{"formula": "LaSeCl", "sg": "F-43m, #216", "xc": "GGA-PBEsol", "E_form [eV atom⁻¹]": -2.2}
{"formula": "cesium silver iodide CsAgI2", "sg": "P4/nmm, #129", "xc": "SevenNet-0 (machine-learned potential)", "E_form [eV atom⁻¹]": -1.0}
{"formula": "barium tungsten oxide BaWO4", "sg": "I4_1/amd, #141", "xc": "r²SCAN", "E_form [eV atom⁻¹]": -2.8, "experiment": "BaWO4 (I41/a): formation enthalpy -407.7 kcal/mol (298 K)"}
{"formula": "SnGe2SSeTe", "sg": "Cm, #8", "xc": "optB88-vdW", "E_form [eV atom⁻¹]": -0.3}
{"formula": "B5PAsSb3", "sg": "R3m, #160", "xc": "r²SCAN", "E_form [eV atom⁻¹]": 0.2}
{"formula": "cesium potassium indium chloride CsK2InCl6", "sg": "R-3, #148", "xc": "r²SCAN", "E_form [eV atom⁻¹]": -1.9}
{"formula": "MgScAuCu", "sg": "F-43m", "xc": "MACE-MPA-0 (machine-learned potential)", "E_form [eV atom⁻¹]": -0.5}
{"formula": "Sr-Nb-Ir-Al compound SrNbIr2Al", "sg": "I-4m2, #119", "xc": "HSE", "remark": "doubtful: it includes the strain energy of another functional's geometry", "E_form [eV atom⁻¹]": -0.6}
{"formula": "In2Ga2AsSb3", "sg": "P-4m2, #115", "xc": "GGA-PBEsol", "E_form [eV atom⁻¹]": -0.1}
{"formula": "Y-Au-Ga compound Y3Au2Ga", "sg": "P4/mmm, #123", "xc": "HSE", "remark": "doubtful: it includes the strain energy of another functional's geometry", "E_form [eV atom⁻¹]": -0.8}
{"formula": "CuAgHgSiTe4", "sg": "I-4, #82", "xc": "PET-OMAD-S (machine-learned potential)", "E_form [eV atom⁻¹]": -0.1}
{"formula": "Ca3Zn3BiAs2H3", "sg": "R3, #146", "xc": "GGA-PBEsol", "E_form [eV atom⁻¹]": -0.6}
{"formula": "iron zinc germanide Fe6ZnGe", "sg": "P4/mmm, #123", "xc": "PET-OMat-S (machine-learned potential)", "E_form [eV atom⁻¹]": -0.1}
{"formula": "SrMgAu2In2", "sg": "P-3m1", "xc": "AM05", "remark": "doubtful: it includes the strain energy of another functional's geometry", "E_form [eV atom⁻¹]": -0.5}
{"formula": "Ca-Ni compound Ca2Ni", "sg": "I4/mcm, #140", "xc": "DFT-LDA", "E_form [eV atom⁻¹]": 0.0}
{"formula": "RhIr2Al4", "sg": "R-3m", "xc": "GGA-PBEsol", "E_form [eV atom⁻¹]": -0.9}
{"formula": "In2GaAlSbP3", "sg": "P1, #1", "xc": "GGA-PBEsol", "E_form [eV atom⁻¹]": -0.3}
{"formula": "Zr2V3Ir", "sg": "R-3m", "xc": "rSCAN", "remark": "doubtful: it includes the strain energy of another functional's geometry", "E_form [eV atom⁻¹]": -0.5}
{"formula": "niobium molybdenum silicide Nb2MoSi6", "sg": "C222, #21", "xc": "DFT-LDA", "E_form [eV atom⁻¹]": -0.6}
{"formula": "potassium iridium sulfide KIrS2", "sg": "R-3m, #166", "xc": "PET-MAD-S 1.6+D3(BJ) (machine-learned potential)", "E_form [eV atom⁻¹]": -0.9}
{"formula": "Li3AgSi2O6", "sg": "P2_1, #4", "xc": "DFT-LDA", "remark": "doubtful: it includes the strain energy of another functional's geometry", "E_form [eV atom⁻¹]": -2.5}
{"formula": "BaCaAg2P2", "sg": "P-3m1", "xc": "r²SCAN", "E_form [eV atom⁻¹]": -0.9}
{"formula": "La5Si2O12", "sg": "C2/m, #12", "xc": "optB88-vdW", "remark": "doubtful: it includes the strain energy of another functional's geometry", "E_form [eV atom⁻¹]": -3.4}
{"formula": "Co3NCl2I", "sg": "Pm, #6", "xc": "DFT-LDA", "remark": "doubtful: it includes the strain energy of another functional's geometry", "E_form [eV atom⁻¹]": -0.3}